formula; space group; system; theory; result
TaNb₂Mo₈ intermetallic; C2/m; under biaxial strain of +2% in the (001) plane, other dimensions fixed; r2SCAN+SOC; density of states within about 0.4 eV of the Fermi energy 0.508 states/eV per atom
Rh₄Ti₄As₃P; Pm; -; HSE06; enthalpy of formation -1.18 eV per atom